DFT results

Sn4SSeTe2 (Pm) by rVV10 => d_avg (Sn site to first-shell neighbours) 2.880 Å
Sn2SiC (Cm) by r2SCAN => d_avg (Sn site to first-shell neighbours) 2.810 Å
monoclinic hafnium tin oxide HfSn3O8 (Cm, monoclinic) by PBEsol => d_avg (Sn site to first-shell neighbours) 2.073 Å
monoclinic ordered SnS0.5Se0.25Te0.25 (Pm, monoclinic) by rev-vdW-DF2 => d_avg (Sn site to first-shell neighbours) 2.730 Å
tetragonal lead zirconium tin oxide Pb3ZrSn2O9 (P4mm, tetragonal) by PBEsol (remark: doubtful: the result may have an error that comes from the set-up or the analysis) => d_avg (Sn site to first-shell neighbours) 2.043 Å
monoclinic CSn3 (Pm, monoclinic) by PBEsol => d_avg (Sn site to first-shell neighbours) 2.713 Å
monoclinic ordered SnS0.2Se0.4Te0.4 (Cm, monoclinic) by PBEsol => d_avg (Sn site to first-shell neighbours) 3.026 Å
MnNbSn2 (P21) by PBEsol => d_avg (Sn site to first-shell neighbours) 3.025 Å